{"formula": "LuS2", "sg": "C2/m", "xc": "revM11", "theoretical minimum direct energy gap [eV]": 8.321}